Calculated properties

* CoCrN₂ (space group P6₃mc, hexagonal): HSE06 (remark: doubtful: a missing or small moment may come from starting with too little spin, or none) energy of formation 0.3 eV per atom
* MoTiSiGe₃ (space group C2, monoclinic): LDA (remark: doubtful: it includes the strain energy of another functional's geometry) energy of formation -0.4 eV per atom
* AgCrO₂ (silver chromite) (space group Cmcm, orthorhombic): r2SCAN energy of formation -1.7 eV per atom
* WRu₂ (space group P6₃/mmc, hexagonal): PET-OMat-S (machine-learned potential) energy of formation 0.1 eV per atom
* Ba4Pt4Zn3Cd (space group Imm2): PET-MAD-S 1.6 (machine-learned potential) energy of formation -0.7 eV per atom
* NbRu3B (space group Pm-3m): mBEEF energy of formation -0.3 eV per atom
* Na₂SbO₃F (space group I4mm, tetragonal): r2SCAN energy of formation -2.0 eV per atom
* Au₂ZnGeSe₄ (space group I4̄, tetragonal): PBEsol energy of formation -0.2 eV per atom
* MgPt₃Ag₂ (space group P3̄m1, trigonal): PBEsol energy of formation -0.2 eV per atom
* Ga₂Se₃ (gallium(III) selenide) (space group Cmc2₁, orthorhombic): MACE-MPA-0+D3(BJ) (machine-learned potential) energy of formation -0.5 eV per atom [lab value: Ga2Se3 (phase not stated): formation enthalpy = -406 kJ/mol (298 K, emf cell)]
* AlGa₂PAs₂ (space group I4̄m2, tetragonal): SevenNet-l3i5 (machine-learned potential) energy of formation -0.4 eV per atom
* LiCd2InSe4 (space group I-42m): r2SCAN energy of formation -0.9 eV per atom
* LaSn₂ (space group P3̄m1, trigonal): HSE06 energy of formation -0.6 eV per atom
* Pd4Ag3Au (space group R-3m): r2SCAN energy of formation -0.1 eV per atom
* Sr₃CaO₈ (space group P2, monoclinic): r2SCAN energy of formation -2.1 eV per atom
* Hf₆TeSe₃ (space group Amm2, orthorhombic): LDA (remark: doubtful: it includes the strain energy of another functional's geometry) energy of formation -0.9 eV per atom